Compound, Space group, System, Theory, Remark, Magnetic moment [μB per atom]
orthorhombic Cr₂CoC, "Pnma, #62", "(010) surface plane, 9.7 Å thin film", PBEsol, -, 0.30
double perovskite LiLa₂ReO₆, -, "(010) surface plane, 11.3 Å thin film", r²SCAN+rVV10, -, 0.20
rhombohedral PdNiF₆, "R3̄, #148", "(101̄0) surface plane, 7.1 Å thin film", PBEsol, -, 0.18
Mn3Fe2Co, Cmm2, -, HSE06, "doubtful: the run may have ended in a false, metastable or unconverged electronic or spin state", 2.36
tetragonal Fe₂PtPdNi₂, "P4/mmm, #123", "(101) surface plane, 10.2 Å thin film", r²SCAN+rVV10, -, 1.43
monoclinic HfV₂SnS₈, "Pm, #6", "ultrathin sheet, 2 ML", BEEF-vdW, -, 0.17
Fe4CoGa, P4/mmm, "(110) surface, 8.1 Å film", HSE06, "doubtful: the cells may be in different spin or electronic states, so their differences needn't come from the stated change", 2.29
WRh₂Cu, -, "slab model of the (100) surface, approximately 8 Å in thickness, {110}-oriented in the parent tetragonal frame, cobalt in place of the outermost copper", r2SCAN, -, 0.33
Mn₃Sb, -, "slab model of the (111) surface, approximately 9 Å thick, with Ni on the outermost Mn sites", rMS-RPBEl, -, 1.15
hexagonal Ni₃Fe, "P6₃/mmc, #194", "(0001) surface plane, 4.0 Å thin film", HSE06, "doubtful: the run may have ended in a false, metastable or unconverged electronic or spin state", 1.49
Fe5Ir, Cmmm, -, PBEsol, -, 2.14
TaWC2, -, "(11-20) film, about 7 Å thick, with Ti for the outermost Ta", PBEsol, -, 0.02
Ti₃In₂, -, "slab model of the (101̄1) surface, t_film ≈ 8 Å, surface ∥ parent {411}_cubic", LDA, -, 0.19
tetragonal MnGa₃, "P4₂/mnm, #136", -, r2SCAN, -, 0.25
rhombohedral Co₃Zn, "R3̄m, #166", "(112̄0) surface plane, 6.3 Å thin film", r2SCAN, -, 1.35
hexagonal Sc₂Fe₃Al, "P6₃/mmc, #194", -, HSE06, -, 0.91